formula & space group & system & theory & result & experiment \\
\hline
cubic aluminum antimonide & - & - & Boltzmann equation in the hybrid HSE06 & fractional contribution of the wave-like channel to κph at T = 300 K (BTE, HSE06 force constants) 0.40 %; anisotropy factor κ_lat(max)/κ_lat(min) at T = 300 K from the BTE with the HSE06 hybrid functional 1.00; smallest eigenvalue of κ_lat (HSE06, phonon BTE, T = 300 K) 60.69 W/mK; average phonon linewidth-to-frequency ratio at 300 K from the Boltzmann transport equation with HSE06 0.16 %; average lattice thermal conductivity at 300 K from the Boltzmann transport equation (HSE06) 60.69 W/mK; average lattice thermal conductivity at 300 K for a grain size of 20 nm (HSE06) 6.21 W/mK & thermal conductivity 60 W/(m K) (298 K, undoped) \\
HgGa4Sb4Te & No. 160 & - & r²SCAN+rVV10, harmonic & softest optical mode frequency at the Γ point (r2SCAN, negative for an unstable mode) 20 cm⁻¹; frequency of the top phonon branch at Γ at the r2SCAN level, ignoring LO-TO splitting 225 cm⁻¹; lowest r2SCAN vibrational frequency among modes that double the unit cell (negative for an imaginary mode) 9 cm⁻¹; max. imag. phonon freq. (r2SCAN, listed as negative, 0 if none) 0 cm⁻¹; ω_max (r2SCAN) 229 cm⁻¹; avg. phonon freq. (DFT, r2SCAN) 134 cm⁻¹ & - \\
SrIrIn4 & No. 51 & (0 0 1)-oriented surface & r2SCAN & surface energy σ 0.82 J m-2 & - \\
MgCd7O8 & No. 156 & - & r2SCAN & r2SCAN high-frequency relative permittivity 5.64 & - \\
CoBe2 & Cmcm & (011) surface, no spin & r2SCAN & surface energy σ 2.76 J m-2 & - \\
PdB2O4 & No. 122 & - & r²SCAN0 & calculated smallest direct gap 4.19 eV; mass density 5.00 g/cm^3; energy above the convex hull of competing phases -56 meV atom⁻¹ & density 4.92 g/cm³ (CuB2O4 type, single crystal, calculated from lattice parameters, X-ray) \\
InGaTe3 & No. 9 & - & r2SCAN & bulk elastic modulus 24 GPa & - \\
Sc3Al & No. 194 & - & r2SCAN & energy width of the hyperbolic regime 0.00 eV; CIELAB chroma 7; perceptual lightness L* 76; a* (redness/greenness) 5; b* value 5; lowest plasma energy Ep over electric-field directions 2.64 eV & - \\